Calculated properties

When the (11-20) surface of CaMn2P2 (P-3m1, trigonal) (3.7-Å-thick slab) is calculated with DFT-PBEsol, the calculated VBM–CBM gap is 0.00 eV.
When silicon replacing phosphorus in palladium thiophosphate (P-3m1, trigonal) (1 in every 4 substituted) is calculated with r2SCAN+D3(BJ), the substitution energy E_sub is 0.04 eV.
We ran PBE+D3(BJ) on ordered SnS1.5Te0.5 (P3m1, trigonal) and found that its length of lattice vector a is 3.742 Å and its unit-cell parameter c is 12.14 Å.
When the (010) surface of Ga3PAs2 (Imm2, orthorhombic) (5.9-Å-thick slab) is calculated with DFT-PBEsol, the mean NN distance is 2.392 Å, the film thickness (nucleus to nucleus) is 4.439 Å and the minimum atomic pair distance r_min is 2.366 Å.
When the (001) surface of wolframite-type manganese molybdate (5.0-Å-thick slab) is calculated with MACE-MPA-0 (machine-learned potential) (remark: not the ground state), the γ_surf is 0.59 J m-2.
When ThSc (P4/mmm) is calculated with DFT (LDA) (remark: doubtful), the near-Fermi-level density of states (DOS, window half-width ≈ 0.4 eV) is 1.282 states/eV per atom.
When the (10-10) surface of Sn3SSe2 (P-3m1, trigonal) (10.8-Å-thick slab) is calculated with LAK, the ionisation energy is 4.42 eV.
We ran HSE06@PBE on SnGeS4 (P2/m) and found that its calculated direct gap E_g,dir is 1.762 eV.
When the (11-20) surface of ordered Si0.5Ge0.25Sn0.25 (P3m1, trigonal) (8.2 Å film with H-terminated surfaces) is calculated with DFT (r2SCAN), the ionisation energy is 4.81 eV.
When a (010) film of zirconia (~10 Å thick, outermost O replaced by Se) is calculated with DFT (LDA), the CBM depth below vacuum is 5.02 eV.
We ran DFT-PBEsol on neutral interstitial boron in ordered Ta0.25Nb0.75C (P-6m2, hexagonal) (32-atom supercell) and found that its near-Fermi-level density of states (DOS, window half-width ≈ 0.4 eV) is 0.348 states/eV per atom.
When ordered In0.6Al0.4P (Imm2, orthorhombic) is calculated with DFT-PBE, the conduction-band effective mass is 0.11 m_0.
When the (10-10) surface of AuCu3Sn4 (P-3m1, trigonal) (3.7-Å-thick slab) is calculated with MACE-MPA-0 (machine-learned potential), the γ_surf is 0.50 J m-2.
When a neutral missing strontium atom in tausonite (strontium titanate) (40-atom supercell) is calculated with RPBE, the highest spin moment of any atom is 0.000 μ_B.
We ran DFT-PBE on Zn3SSeTe (P3m1, trigonal) and found that its length of lattice vector a is 4.094 Å and its unit-cell parameter c is 20.13 Å.
We ran DFT (r2SCAN) on FeCo2Pt (C2/m, monoclinic) and found that its total magnetic moment per atom is 1.71 μ_B/atom.
We ran DFT-PBE on the (110) surface of FeCoPtNi (P4mm, tetragonal) (3.7-Å-thick slab) and found that its WF is 4.76 eV.
When a sheet of Sb2Se2Te (R3m) (1 layer) is calculated with vdW-DF-cx (remark: doubtful), the ionisation energy is 5.57 eV.
When IrCoCdSi (P4mm, tetragonal) is calculated with PET-OMat-S (machine-learned potential), the lowest ω_opt(Γ) (< 0 if imaginary) is 83.51 cm^-1.
When the (110) surface of Fe2Ni (Cmme, orthorhombic) (3.5-Å-thick slab) is calculated with DFT (LDA) (remark: doubtful: it includes the strain energy of another functional's geometry), the γ_surf is 3.31 J m-2.
We ran PBE+D3 on a neutral Hg vacancy in MgHg2N2 (P-3m1) (35-atom cell) and found that its near-Fermi-level density of states (DOS, window half-width ≈ 0.4 eV) is 0.492 states/eV per atom.
We ran DFT-PBEsol on the (010) surface of TiTaSi4 (Amm2, orthorhombic) (5.3-Å-thick slab) and found that its WF is 4.69 eV.
When the (110) surface of RhNiAl2 (P4/mmm, tetragonal) (6.3-Å-thick slab) is calculated with revPBE (remark: doubtful: it includes the strain energy of another functional's geometry), the γ_surf is 1.65 J m-2.
When the (100) surface of ordered Zr0.5Ti0.5O2 (I-4m2, tetragonal) (7.8-Å-thick slab) is calculated with MACE-MPA-0 (machine-learned potential), the γ_surf is 0.54 J m-2.